1. bixbyite indium oxide (Ia3̄, no. 206), molybdenum-on-indium substitution (Mo_In), charge +1, spin 1, on the In site with 6 O at a mean 2.19 Å, about C2 symmetry, nucleus: Mo with 6 O at 2.01 to 2.16 Å, part of the defect and with the most spin: DFT-HSE06 (remark: not checked against measurements) quadrupole coupling eQVzz/h of ⁹⁵Mo 7.55 MHz, field-gradient asymmetry η 0.33